Relaxed structures from a DFT study of Ba on Al's site in Al8SbAs7 (F-43m)

They can include metastable forms and reference structures, such as a clean host or a free molecule. Learned potentials proposed many of the starting structures, and made any amorphous part.

A periodic cell (Al63As56BaSb8, atomic moments summing to 0.5 μB), relaxed in r2SCAN:
128
Lattice="-11.485 0 11.485 0 11.485 11.485 -11.485 11.485 0" pbc="T T T"
Sb -0.032 0.014 0.019
As -2.881 2.847 0.037
As -8.732 8.658 0.116
As -5.741 2.883 2.869
As -0.031 2.866 2.87
As -8.604 5.748 2.866
As -2.877 5.746 2.872
As -11.5 8.617 2.886
As -5.749 8.618 2.874
As -8.638 11.483 2.884
Al -4.313 4.318 4.312
Al -7.177 7.179 4.313
Al -10.069 10.05 4.322
Al -12.933 12.911 4.314
As -8.606 2.876 5.742
As -2.878 2.874 5.742
As -5.743 5.748 5.743
As -14.315 8.634 5.708
As -8.616 8.613 5.737
As -2.87 8.618 5.746
Sb -17.207 11.468 5.739
As -11.504 11.478 5.744
As -8.707 14.277 5.729
Al -12.928 10.027 7.134
Al -7.176 4.319 7.174
Al -10 7.235 7.232
Al -4.312 7.18 7.172
Al -7.239 9.989 7.232
Al -10.098 12.876 7.184
Al -15.736 12.981 7.247
Al -12.982 15.738 7.237
As -8.716 0.105 8.648
As -11.478 2.866 8.621
As -5.748 2.878 8.614
As -8.615 5.741 8.61
As -2.871 5.753 8.612
As -11.499 8.609 8.605
As -5.736 8.616 8.611
As -0.006 8.613 8.61
As -14.336 11.488 8.606
As -8.614 11.484 8.612
As -2.873 11.481 8.609
As -11.473 14.37 8.614
As -14.232 5.644 8.68
As -17.709 9.191 9.176
Al -10.06 4.322 10.049
Al -12.899 7.136 10.042
Al -7.239 7.239 9.984
Al -9.996 9.982 9.975
Al -7.166 12.918 10.037
Al -12.964 12.99 9.991
Al -15.729 15.737 9.99
Al -10.03 15.805 10.045
Al -4.31 10.055 10.051
Al -18.666 12.951 10.067
Al -12.918 18.661 10.055
Al -15.726 10.184 10.181
Sb -17.201 5.753 11.446
As -8.631 2.882 11.485
As -11.488 5.739 11.492
Sb -5.742 5.747 11.481
As -14.332 8.607 11.485
As -8.614 8.618 11.48
As -2.873 8.612 11.479
Sb -11.468 11.49 11.479
As -5.746 11.483 11.478
As -14.343 14.362 11.483
As -8.595 14.363 11.468
As -11.477 17.225 11.472
As -17.243 11.555 11.554
Al -12.928 4.315 12.916
Al -10.083 7.187 12.878
Al -7.167 10.045 12.91
Al -15.767 12.932 12.925
Al -4.324 12.913 12.922
Al -12.901 15.795 12.906
Al -15.735 7.252 12.977
Al -12.958 9.998 12.98
Al -18.67 10.073 12.951
Al -21.488 12.986 12.984
Al -9.972 12.984 12.972
Al -18.724 15.733 12.969
Al -7.224 15.751 12.959
Al -10.11 18.648 12.973
Al -15.728 18.715 12.981
Al -12.998 21.476 12.994
As -8.692 5.736 14.284
As -2.891 11.507 14.347
As -17.225 14.312 14.31
As -11.471 14.355 14.346
As -14.329 17.223 14.344
As -11.469 8.618 14.361
As -14.339 11.486 14.354
As -8.596 11.48 14.352
As -17.223 20.097 14.361
Al -12.979 7.246 15.73
Al -15.728 9.997 15.728
Al -18.729 12.973 15.725
Al -7.228 12.98 15.736
Al -21.503 15.728 15.719
Al -15.735 15.703 15.701
Al -9.98 15.739 15.728
Al -18.724 18.622 15.679
Al -15.677 21.46 15.735
Al -10.031 10.057 15.791
Al -12.894 12.911 15.784
Al -12.987 18.743 15.751
As -17.562 16.803 16.8
Sb -11.485 5.751 17.229
Sb -17.229 11.486 17.222
As -11.473 11.477 17.221
As -14.325 14.338 17.216
Sb -11.484 17.225 17.217
As -20.062 20.087 17.23
Al -10.092 12.966 18.641
Al -18.738 15.669 18.604
Al -12.915 10.06 18.655
Al -15.727 12.982 18.708
Al -12.949 15.72 18.73
Al -21.471 18.73 18.72
Al -18.848 21.629 18.732
Ba -16.5 18.695 18.829
As -17.22 14.368 20.09
As -20.054 17.244 20.076
Al -12.992 12.988 21.476
Al -15.66 15.714 21.473
Al -21.519 21.498 21.489
Al -18.865 18.76 21.636

A periodic cell (Al31As28BaSb4, atomic moments summing to 0.5 μB), relaxed in r2SCAN with forces of up to 0.12 eV/Å left:
64
Lattice="0 11.485 0 -11.485 0 0 0 0 11.485" pbc="T T T"
Sb -11.444 0.003 0.011
As -2.811 2.846 0.021
As -5.696 0.046 0.052
As -8.677 8.636 0.121
Al -4.237 1.422 1.441
Al -1.358 4.29 1.41
Al -10.105 7.156 1.449
Al -9.927 1.479 1.491
Al -7.169 4.247 1.468
Al -4.18 7.226 1.48
Al -7.115 10.046 1.455
Al -1.424 9.984 1.514
As -5.687 2.818 2.823
As -8.643 5.716 2.783
As -2.779 5.733 2.845
As -2.812 0.004 2.86
As -11.435 2.846 2.858
As -11.432 8.608 2.904
As -5.672 8.595 2.869
As -8.554 11.467 2.879
Al -9.945 4.218 4.236
Al -4.169 4.205 4.205
Al -7.194 7.12 4.169
Al -4.125 9.966 4.249
Al -1.359 1.396 4.301
Al -7.17 1.461 4.253
Al -1.437 7.244 4.27
Al -9.978 10.033 4.32
As -6.047 5.261 5.268
As -8.647 2.763 5.729
As -2.775 2.85 5.732
Sb -11.411 5.724 5.728
As -2.769 8.621 5.713
As -11.434 11.447 5.734
Sb -5.662 11.452 5.745
As -8.498 8.583 5.753
Al -7.207 4.157 7.127
Al -1.377 10.014 7.133
Al -10.104 1.422 7.176
Al -4.18 1.486 7.225
Al -1.422 4.253 7.249
Al -9.933 7.222 7.226
Ba -5.061 7.182 7.278
Al -7.304 10.148 7.263
As -2.78 0.003 8.597
As -8.67 0.098 8.649
As -11.423 2.89 8.618
As -5.677 2.868 8.6
As -8.506 5.747 8.592
As -2.739 5.686 8.648
As -11.421 8.6 8.606
As -6.147 9.169 9.175
Al -1.425 1.506 9.994
Al -4.126 4.232 9.984
Al -9.974 4.308 10.044
Al -1.362 7.127 10.03
Al -9.968 9.988 10.006
Al -7.117 1.447 10.055
Al -7.318 7.262 10.159
Al -4.164 10.162 10.16
As -8.553 2.87 11.477
As -11.424 5.722 11.461
Sb -5.667 5.745 11.45
As -2.777 8.598 11.48

A periodic cell (Al63As56BaSb8, atomic moments summing to 0.5 μB), relaxed in r2SCAN:
128
Lattice="-11.485 0 11.485 0 11.485 11.485 -11.485 11.485 0" pbc="T T T"
As -2.883 2.853 0.028
As -8.722 8.654 0.108
As -5.739 2.877 2.873
As -0.029 2.866 2.866
As -8.603 5.746 2.868
As -2.875 5.743 2.872
As -11.487 8.619 2.876
As -5.748 8.616 2.874
As -8.633 11.482 2.879
Al -4.311 4.315 4.313
Al -7.175 7.177 4.313
Al -10.063 10.051 4.319
Al -12.929 12.912 4.311
As -8.604 2.873 5.742
As -2.875 2.872 5.742
As -5.741 5.746 5.742
As -14.285 8.648 5.686
As -8.614 8.612 5.737
As -2.868 8.616 5.746
Sb -17.203 11.459 5.743
As -11.496 11.482 5.74
As -8.7 14.278 5.728
Al -12.915 10.031 7.133
Al -7.174 4.317 7.174
Al -9.997 7.234 7.231
Al -4.309 7.177 7.172
Al -7.236 9.988 7.233
Al -10.091 12.877 7.182
Al -15.732 12.978 7.246
Al -12.978 15.735 7.237
As -8.72 0.109 8.648
As -11.485 2.873 8.618
As -5.745 2.875 8.613
As -8.614 5.739 8.609
As -2.868 5.75 8.611
As -11.496 8.607 8.605
As -5.734 8.614 8.611
As -0.004 8.612 8.61
As -14.33 11.485 8.605
As -8.612 11.482 8.611
As -2.871 11.479 8.609
As -11.469 14.368 8.614
As -14.265 5.668 8.661
As -17.7 9.181 9.174
Al -10.062 4.322 10.047
Al -12.91 7.136 10.033
Al -7.235 7.235 9.984
Al -9.993 9.98 9.975
Al -7.166 12.914 10.04
Al -12.958 12.987 9.99
Al -15.724 15.733 9.989
Al -10.026 15.801 10.045
Al -4.307 10.052 10.051
Al -18.665 12.95 10.066
Al -12.915 18.659 10.055
Al -15.722 10.182 10.179
As -8.631 2.881 11.481
Sb -17.201 5.748 11.455
As -11.494 5.741 11.483
Sb -5.737 5.741 11.479
As -14.332 8.607 11.486
As -8.612 8.615 11.479
As -2.87 8.611 11.479
Sb -11.465 11.486 11.482
As -5.745 11.48 11.479
Sb -0.03 11.499 11.498
As -14.338 14.359 11.482
As -8.595 14.359 11.471
As -11.472 17.222 11.471
As -17.239 11.553 11.551
Al -12.928 4.315 12.911
Al -10.088 7.186 12.873
Al -7.166 10.042 12.911
Al -18.666 10.071 12.947
Al -15.764 12.93 12.923
Al -4.323 12.917 12.916
Al -12.896 15.792 12.905
Al -15.733 7.249 12.978
Al -12.958 9.996 12.982
Al -21.486 12.984 12.981
Al -9.97 12.98 12.975
Al -18.723 15.73 12.966
Al -7.224 15.746 12.966
Al -10.1 18.646 12.965
Al -15.724 18.711 12.98
Al -12.993 21.477 12.99
As -8.697 5.732 14.277
As -2.887 11.512 14.34
As -17.222 14.31 14.307
As -11.469 14.353 14.347
As -14.324 17.221 14.342
As -11.468 8.615 14.362
As -14.338 11.485 14.355
As -8.593 11.475 14.355
As -17.22 20.094 14.361
Al -12.977 7.242 15.731
Al -15.726 9.995 15.728
Al -18.725 12.971 15.724
Al -7.224 12.972 15.741
Al -21.501 15.724 15.718
Al -15.731 15.701 15.698
Al -9.979 15.737 15.73
Al -18.731 18.617 15.669
Al -12.969 18.741 15.737
Al -15.669 21.463 15.726
Al -10.03 10.053 15.793
Al -12.894 12.91 15.785
As -17.571 16.79 16.788
Sb -11.482 5.748 17.228
Sb -17.226 11.483 17.221
As -11.472 11.475 17.221
As -14.325 14.339 17.217
Sb -11.482 17.223 17.218
As -20.058 20.084 17.232
Al -10.097 12.97 18.64
Al -18.732 15.668 18.609
Al -12.914 10.058 18.655
Al -15.726 12.98 18.708
Al -12.962 15.733 18.733
Al -21.468 18.727 18.721
Al -18.851 21.63 18.741
Ba -16.508 18.742 18.76
As -17.22 14.362 20.092
As -20.051 17.24 20.076
Al -12.993 12.99 21.474
Al -15.666 15.722 21.466
Al -21.515 21.494 21.488
Al -18.852 18.751 21.63

A periodic cell (Al31As28BaSb4, charge -1), relaxed in r2SCAN with forces of up to 0.27 eV/Å left:
64
Lattice="0 11.485 0 -11.485 0 0 0 0 11.485" pbc="T T T"
As -5.771 0.047 0.033
As -8.673 8.625 0.047
As -2.89 2.769 0.105
As -11.422 5.755 0.078
Al -1.451 4.313 1.429
Al -7.198 10.061 1.424
Al -4.333 1.384 1.479
Al -10.006 1.502 1.491
Al -7.242 4.261 1.466
Al -10.039 7.174 1.475
Al -4.266 7.244 1.483
Al -1.51 9.991 1.49
As -5.763 2.843 2.819
As -11.465 8.621 2.839
As -8.632 0.003 2.868
As -2.881 0.007 2.868
As -0.022 2.878 2.871
As -8.636 5.74 2.851
As -2.887 5.75 2.863
As -5.767 8.627 2.857
Al -7.257 1.507 4.241
Al -4.369 4.282 4.243
Al -1.492 7.294 4.206
Al -4.249 10.012 4.223
Al -1.451 1.435 4.309
Al -10.016 4.257 4.251
Al -7.226 7.17 4.263
Al -10.08 10.06 4.301
As -5.965 5.56 5.506
As -2.739 8.787 5.584
As -11.473 0.031 5.73
Sb -5.762 0.004 5.729
As -8.674 2.837 5.735
As -2.901 2.894 5.724
Sb -0.042 5.762 5.735
As -8.633 8.625 5.721
Al -7.243 4.281 7.114
Al -1.426 10.096 7.12
Al -10.038 1.389 7.167
Al -4.266 1.498 7.228
Al -1.404 4.142 7.242
Al -10.008 7.243 7.226
Al -7.301 10.043 7.234
Ba -4.127 6.866 7.487
As -8.64 0.03 8.62
As -2.885 0.004 8.605
As -11.408 2.783 8.603
As -5.759 2.898 8.596
As -8.623 5.75 8.602
As -0.026 8.627 8.597
As -5.956 8.853 8.788
As -2.323 5.212 9.158
Al -7.187 1.45 10.048
Al -1.511 1.5 9.99
Al -10.073 4.319 10.043
Al -7.31 7.303 10.016
Al -10.004 9.991 9.988
Al -4.232 4.129 10.102
Al -1.344 7.175 10.143
Al -4.37 10.121 10.083
Sb -5.752 5.769 11.435
Sb -0.012 0 11.481
As -8.631 2.884 11.469
As -2.899 8.629 11.454

A periodic cell (Al31As28BaSb4, charge +1), relaxed in HSE06:
64
Lattice="0 11.485 0 -11.485 0 0 0 0 11.485" pbc="T T T"
As -5.765 0.087 0.08
As -2.831 2.784 0.099
As -11.391 5.714 0.081
As -8.694 8.648 0.098
Al -7.205 4.274 1.41
Al -1.511 9.968 1.418
Al -4.31 1.428 1.526
Al -9.982 1.497 1.465
Al -1.417 4.309 1.46
Al -10.051 7.17 1.526
Al -4.236 7.244 1.467
Al -7.171 10.062 1.459
As -5.739 2.925 2.838
As -8.553 5.74 2.838
As -0.043 8.616 2.845
As -2.863 11.437 2.845
As -8.62 0.009 2.857
As -11.47 2.86 2.858
As -2.87 5.751 2.851
As -5.728 8.61 2.851
Al -7.24 1.533 4.198
Al -9.946 4.24 4.198
Al -1.419 1.386 4.252
Al -4.351 4.358 4.294
Al -7.121 7.129 4.294
Al -1.54 7.284 4.253
Al -4.196 9.94 4.252
Al -10.093 10.061 4.251
Sb -5.706 0.043 5.65
As -2.891 2.827 5.636
Sb -11.436 5.773 5.65
As -8.653 8.588 5.635
As -11.468 0.011 5.72
As -8.61 2.869 5.731
As -5.716 5.763 5.727
As -2.886 8.593 5.756
Al -1.347 4.096 7.005
Al -7.383 10.132 7.004
Al -10.043 1.437 7.116
Al -7.147 4.332 7.074
Al -1.441 10.039 7.07
Al -4.243 1.498 7.203
Al -9.981 7.237 7.203
Ba -4.327 7.149 8.161
As -8.641 0.045 8.64
As -11.434 2.838 8.641
As -5.733 2.884 8.569
As -8.595 5.746 8.569
As -11.482 8.617 8.561
As -2.863 11.482 8.561
As -2.295 5.179 8.927
As -6.298 9.182 8.925
Al -7.148 1.468 10.042
Al -1.505 1.47 9.982
Al -10.011 4.331 10.043
Al -10.008 9.974 9.982
Al -4.194 4.075 10.055
Al -1.242 7.139 10.109
Al -7.403 7.285 10.054
Al -4.341 10.236 10.108
As -2.901 8.578 11.349
As -8.6 2.879 11.449
Sb -5.69 5.788 11.367
Sb -11.479 -0.001 11.46

A periodic cell (Al31As28BaSb4, net moment 1 μB), relaxed in HSE06:
64
Lattice="0 11.485 0 -11.485 0 0 0 0 11.485" pbc="T T T"
As -5.75 0.08 0.058
As -2.838 2.781 0.094
As -11.398 5.729 0.058
As -8.698 8.641 0.094
Al -7.211 4.269 1.418
Al -1.415 4.313 1.438
Al -1.497 9.982 1.444
Al -7.166 10.064 1.437
Al -4.308 1.417 1.507
Al -9.98 1.5 1.464
Al -10.062 7.171 1.507
Al -4.234 7.245 1.467
As -5.741 2.896 2.827
As -8.583 5.738 2.827
As -2.861 5.751 2.847
As -5.728 8.618 2.847
As -8.612 0.007 2.854
As -11.472 2.867 2.854
As -0.023 8.62 2.856
As -2.859 11.456 2.856
Al -7.233 1.517 4.213
Al -9.962 4.247 4.213
Al -1.522 7.282 4.248
Al -4.197 9.957 4.249
Al -1.42 1.407 4.27
Al -4.337 4.323 4.261
Al -7.156 7.143 4.261
Al -10.072 10.059 4.269
As -5.792 5.687 5.621
As -11.467 0.012 5.714
Sb -5.714 0.022 5.68
As -8.628 2.851 5.724
As -2.876 2.858 5.666
Sb -11.457 5.766 5.68
As -8.621 8.604 5.666
As -2.857 8.622 5.729
Al -10.053 1.426 7.134
Al -1.365 4.128 7.106
Al -7.172 4.307 7.071
Al -1.431 10.049 7.084
Al -7.351 10.114 7.106
Al -4.237 1.501 7.204
Al -9.978 7.242 7.204
Ba -4.413 7.065 7.972
As -2.853 0.005 8.571
As -8.654 0.064 8.601
As -11.415 2.825 8.601
As -5.727 2.894 8.572
As -8.585 5.752 8.572
As -11.474 8.626 8.572
As -2.331 5.24 8.992
As -6.238 9.147 8.99
Al -7.156 1.454 10.023
Al -1.485 1.492 9.972
Al -10.026 4.323 10.022
Al -9.987 9.994 9.972
Al -4.193 4.1 10.072
Al -1.277 7.162 10.107
Al -7.379 7.287 10.071
Al -4.318 10.201 10.107
As -8.6 2.879 11.441
Sb -5.699 5.78 11.388
As -2.88 8.599 11.391
Sb -11.477 0.002 11.459

A periodic cell (Al31As28BaSb4, charge -1), relaxed in HSE06:
64
Lattice="0 11.485 0 -11.485 0 0 0 0 11.485" pbc="T T T"
As -5.76 0.021 0.037
As -2.865 2.842 0.02
As -8.62 2.852 0.004
As -11.448 5.712 0.041
Sb -5.755 5.719 0.002
As -8.626 8.608 0.016
As -2.879 8.593 -0.001
Sb -0.012 11.461 0.008
Al -4.323 1.454 1.393
Al -1.44 4.291 1.442
Al -10.013 7.149 1.393
Al -7.181 10.033 1.441
Al -10.001 1.472 1.502
Al -7.245 4.228 1.505
Al -4.26 7.213 1.498
Al -1.504 9.969 1.511
As -2.882 0.081 2.783
As -5.751 2.815 2.84
As -8.657 5.721 2.842
As -11.389 8.592 2.78
As -0.016 2.851 2.882
As -2.884 5.715 2.887
As -5.759 8.589 2.886
As -8.621 11.458 2.881
Al -1.391 7.239 4.134
Al -4.237 10.08 4.137
Al -1.445 1.407 4.32
Al -7.235 1.462 4.261
Al -10.014 4.238 4.263
Al -4.363 4.24 4.281
Al -7.232 7.111 4.282
Al -10.065 10.029 4.319
As -2.279 9.195 5.166
As -5.937 5.537 5.564
As -11.404 0.068 5.75
As -8.624 2.85 5.738
As -2.882 2.856 5.748
As -8.618 8.591 5.747
Sb -0.046 5.722 5.761
Sb -5.753 11.43 5.76
Ba -4.036 7.405 6.919
Al -10.014 1.454 7.178
Al -4.26 1.465 7.24
Al -7.21 4.263 7.16
Al -10.008 7.213 7.24
Al -1.332 10.141 7.168
Al -1.467 4.17 7.295
Al -7.297 10.001 7.293
As -8.654 0.03 8.627
As -11.437 2.814 8.628
As -5.756 2.851 8.617
As -8.622 5.717 8.617
As -0.025 8.588 8.626
As -2.884 11.449 8.626
As -2.696 5.533 8.825
As -5.922 8.764 8.806
Al -1.499 1.472 9.996
Al -4.247 4.189 10.037
Al -7.278 7.229 10.03
Al -10.001 9.973 9.996
Al -7.184 1.415 10.06
Al -10.056 4.288 10.06
Al -1.401 7.108 10.117
Al -4.364 10.068 10.111

A periodic cell (Al31As28BaSb4, net moment 1 μB), relaxed in HSE06:
64
Lattice="0 11.485 0 -11.485 0 0 0 0 11.485" pbc="T T T"
As -5.738 0.06 0.036
As -2.84 2.829 0.036
As -8.714 8.656 0.108
Al -4.271 1.416 1.448
Al -7.192 4.267 1.438
Al -1.393 4.304 1.407
Al -7.154 10.061 1.445
Al -9.962 1.496 1.471
Al -10.108 7.157 1.468
Al -4.219 7.242 1.47
Al -1.463 9.982 1.49
As -5.719 2.839 2.8
As -11.465 2.861 2.849
As -8.627 5.736 2.792
As -2.826 5.744 2.832
As -11.48 8.605 2.89
As -5.71 8.619 2.852
As -8.596 11.481 2.864
As -2.846 11.477 2.853
Al -7.209 1.491 4.226
Al -9.968 4.244 4.215
Al -4.237 4.228 4.197
Al -7.183 7.134 4.199
Al -4.165 9.961 4.247
Al -1.395 1.401 4.283
Al -1.504 7.26 4.269
Al -10.027 10.038 4.298
As -5.961 5.406 5.369
Sb -5.689 0.001 5.707
As -8.664 2.797 5.713
As -2.815 2.856 5.702
Sb -11.449 5.745 5.705
As -8.552 8.59 5.717
As -2.853 8.603 5.737
As -11.466 11.455 5.72
Al -10.094 1.413 7.146
Al -7.212 4.208 7.081
Al -1.426 10.016 7.104
Al -4.216 1.506 7.208
Al -1.396 4.197 7.206
Al -9.971 7.238 7.209
Al -7.324 10.136 7.185
Ba -4.941 7.12 7.553
As -2.819 0.014 8.574
As -8.665 0.082 8.624
As -11.413 2.855 8.605
As -5.703 2.898 8.582
As -8.546 5.76 8.566
As -11.464 8.614 8.585
As -2.632 5.581 8.702
As -6.231 9.222 9.168
Al -7.14 1.467 10.026
Al -1.46 1.51 9.977
Al -4.133 4.206 9.99
Al -9.999 4.319 10.025
Al -1.349 7.129 10.042
Al -10 10 9.978
Al -7.377 7.267 10.143
Al -4.202 10.189 10.15
Sb -5.681 5.764 11.409
As -2.819 8.596 11.447
Sb -11.474 0.007 11.478
As -8.58 2.881 11.456
As -11.425 5.729 11.479

A periodic cell (Al31As28BaSb4, charge +1), relaxed in DD-RSH-CAM:
64
Lattice="0 11.485 0 -11.485 0 0 0 0 11.485" pbc="T T T"
As -5.764 0.087 0.08
As -2.831 2.783 0.1
As -11.391 5.715 0.081
As -8.695 8.648 0.099
Al -7.205 4.274 1.409
Al -1.512 9.967 1.417
Al -4.31 1.427 1.527
Al -9.982 1.497 1.466
Al -1.417 4.309 1.459
Al -10.051 7.169 1.527
Al -4.235 7.244 1.468
Al -7.171 10.062 1.459
As -5.739 2.927 2.838
As -8.552 5.74 2.838
As -0.045 8.615 2.845
As -2.863 11.434 2.845
As -8.619 0.009 2.858
As -11.47 2.86 2.858
As -2.869 5.751 2.851
As -5.728 8.61 2.851
Al -7.241 1.534 4.198
Al -9.944 4.239 4.198
Al -1.419 1.385 4.251
Al -4.35 4.359 4.295
Al -7.12 7.13 4.295
Al -1.542 7.284 4.254
Al -4.196 9.937 4.253
Al -10.095 10.061 4.251
Sb -5.704 0.044 5.648
As -2.892 2.826 5.634
Sb -11.435 5.775 5.648
As -8.654 8.587 5.633
As -11.469 0.011 5.72
As -8.609 2.87 5.732
As -5.711 5.769 5.731
As -2.892 8.588 5.761
Al -1.347 4.095 7.001
Al -7.384 10.132 7.001
Al -10.043 1.436 7.117
Al -7.145 4.334 7.074
Al -1.442 10.037 7.069
Al -4.242 1.499 7.204
Al -9.98 7.237 7.204
Ba -4.327 7.149 8.168
As -8.641 0.045 8.639
As -11.435 2.838 8.64
As -5.734 2.885 8.569
As -8.595 5.745 8.569
As -11.483 8.618 8.56
As -2.862 11.481 8.56
As -2.291 5.176 8.928
As -6.301 9.186 8.926
Al -7.148 1.467 10.041
Al -1.506 1.471 9.981
Al -10.012 4.331 10.042
Al -10.007 9.973 9.981
Al -4.194 4.075 10.054
Al -1.242 7.139 10.107
Al -7.403 7.285 10.053
Al -4.34 10.236 10.106
As -2.902 8.577 11.347
As -8.6 2.878 11.448
Sb -5.69 5.789 11.367
Sb -11.479 0 11.46

A periodic cell (Al31As28BaSb4, net moment 1 μB), relaxed in DD-RSH-CAM:
64
Lattice="0 11.485 0 -11.485 0 0 0 0 11.485" pbc="T T T"
As -5.749 0.08 0.057
As -2.839 2.78 0.095
As -11.399 5.73 0.057
As -8.698 8.64 0.095
Al -7.211 4.268 1.417
Al -1.415 4.313 1.437
Al -1.497 9.982 1.443
Al -7.166 10.064 1.437
Al -4.308 1.416 1.509
Al -9.979 1.5 1.464
Al -10.063 7.171 1.509
Al -4.234 7.246 1.468
As -5.741 2.897 2.827
As -8.582 5.738 2.827
As -2.86 5.751 2.847
As -5.728 8.619 2.847
As -8.612 0.007 2.854
As -11.472 2.867 2.854
As -0.025 8.62 2.857
As -2.859 11.454 2.857
Al -7.233 1.518 4.212
Al -9.961 4.246 4.212
Al -1.524 7.282 4.25
Al -4.197 9.955 4.25
Al -1.419 1.407 4.269
Al -4.336 4.324 4.261
Al -7.156 7.144 4.261
Al -10.073 10.06 4.269
As -5.788 5.692 5.623
As -11.468 0.011 5.715
Sb -5.712 0.023 5.679
As -8.627 2.852 5.725
As -2.876 2.858 5.665
Sb -11.456 5.767 5.679
As -8.622 8.603 5.665
As -2.863 8.616 5.736
Al -10.053 1.426 7.134
Al -1.365 4.128 7.103
Al -7.17 4.309 7.071
Al -1.432 10.047 7.083
Al -7.351 10.114 7.103
Al -4.236 1.502 7.204
Al -9.977 7.243 7.204
Ba -4.417 7.061 7.984
As -2.852 0.005 8.57
As -8.653 0.063 8.6
As -11.416 2.826 8.6
As -5.728 2.895 8.572
As -8.584 5.751 8.572
As -11.474 8.627 8.57
As -2.326 5.236 8.995
As -6.241 9.152 8.993
Al -7.156 1.453 10.022
Al -1.486 1.494 9.971
Al -10.026 4.323 10.022
Al -9.985 9.993 9.971
Al -4.193 4.1 10.071
Al -1.278 7.164 10.106
Al -7.379 7.286 10.07
Al -4.315 10.201 10.105
As -8.6 2.879 11.439
Sb -5.698 5.781 11.388
As -2.88 8.599 11.39
Sb -11.476 0.003 11.458

A periodic cell (Al31As28BaSb4, charge -1), relaxed in DD-RSH-CAM:
64
Lattice="0 11.485 0 -11.485 0 0 0 0 11.485" pbc="T T T"
As -5.76 0.021 0.037
As -2.865 2.843 0.019
As -8.62 2.852 0.004
As -11.448 5.712 0.04
Sb -5.755 5.719 0.002
As -8.625 8.607 0.015
As -2.879 8.594 -0.001
Sb -0.013 11.46 0.009
Al -4.323 1.454 1.393
Al -1.44 4.291 1.442
Al -10.013 7.149 1.392
Al -7.181 10.033 1.44
Al -10.001 1.472 1.502
Al -7.246 4.227 1.506
Al -4.26 7.213 1.498
Al -1.505 9.968 1.513
As -2.883 0.08 2.784
As -5.75 2.815 2.84
As -8.657 5.722 2.843
As -11.389 8.591 2.781
As -0.016 2.851 2.883
As -2.884 5.714 2.887
As -5.759 8.588 2.886
As -8.621 11.457 2.882
Al -1.392 7.237 4.135
Al -4.239 10.078 4.138
Al -1.446 1.405 4.321
Al -7.236 1.462 4.261
Al -10.014 4.238 4.263
Al -4.362 4.24 4.282
Al -7.232 7.112 4.283
Al -10.066 10.028 4.32
As -2.27 9.204 5.158
As -5.935 5.539 5.566
As -8.623 2.851 5.739
As -2.882 2.855 5.747
As -8.619 8.591 5.747
As -11.406 0.066 5.751
Sb -0.047 5.721 5.762
Sb -5.753 11.429 5.761
Ba -4.031 7.41 6.914
Al -10.014 1.454 7.178
Al -4.26 1.465 7.24
Al -7.209 4.264 7.162
Al -10.008 7.213 7.24
Al -1.333 10.14 7.171
Al -1.468 4.169 7.295
Al -7.298 10 7.292
As -8.654 0.03 8.627
As -11.437 2.814 8.627
As -5.757 2.85 8.617
As -8.622 5.717 8.617
As -0.025 8.587 8.627
As -2.885 11.449 8.626
As -2.698 5.536 8.823
As -5.919 8.762 8.804
Al -1.499 1.472 9.996
Al -4.248 4.189 10.036
Al -7.278 7.228 10.029
Al -10.001 9.973 9.996
Al -7.185 1.414 10.06
Al -10.057 4.288 10.06
Al -1.402 7.11 10.117
Al -4.362 10.067 10.112

A periodic cell (Al31As28BaSb4, net moment 1 μB), relaxed in DD-RSH-CAM with forces of up to 0.11 eV/Å left:
64
Lattice="0 11.485 0 -11.485 0 0 0 0 11.485" pbc="T T T"
As -5.739 0.062 0.04
As -2.842 2.832 0.036
As -8.711 8.657 0.107
Al -4.27 1.417 1.449
Al -7.196 4.265 1.44
Al -1.395 4.305 1.409
Al -7.154 10.06 1.445
Al -9.958 1.501 1.476
Al -10.105 7.159 1.467
Al -4.217 7.246 1.472
Al -1.468 9.977 1.493
As -5.719 2.839 2.799
As -11.467 2.862 2.85
As -8.627 5.739 2.793
As -2.825 5.746 2.833
As -11.479 8.604 2.89
As -5.708 8.621 2.853
As -8.597 11.479 2.864
As -2.847 11.477 2.854
Al -7.216 1.496 4.222
Al -9.964 4.24 4.212
Al -4.232 4.225 4.192
Al -7.184 7.14 4.197
Al -4.161 9.955 4.247
Al -1.396 1.4 4.282
Al -1.511 7.267 4.27
Al -10.028 10.037 4.298
As -5.962 5.402 5.357
Sb -5.689 0.002 5.705
As -8.662 2.801 5.718
As -2.815 2.855 5.7
Sb -11.45 5.748 5.705
As -8.552 8.59 5.716
As -11.466 11.456 5.72
As -2.864 8.594 5.75
Al -10.092 1.411 7.146
Al -7.208 4.213 7.082
Al -1.43 10.016 7.102
Al -4.213 1.51 7.212
Al -1.396 4.19 7.207
Al -9.966 7.242 7.214
Al -7.326 10.133 7.188
Ba -4.94 7.097 7.558
As -2.82 0.011 8.572
As -8.664 0.083 8.626
As -11.409 2.852 8.607
As -5.706 2.9 8.582
As -8.545 5.758 8.566
As -11.469 8.616 8.581
As -2.623 5.581 8.706
As -6.226 9.226 9.165
Al -7.14 1.467 10.027
Al -1.466 1.513 9.973
Al -4.13 4.204 9.984
Al -9.999 4.322 10.025
Al -1.346 7.133 10.045
Al -9.997 9.993 9.973
Al -7.376 7.272 10.135
Al -4.204 10.193 10.152
Sb -5.681 5.763 11.406
As -2.821 8.596 11.444
Sb -11.473 0.008 11.477
As -8.58 2.881 11.452
As -11.425 5.729 11.482
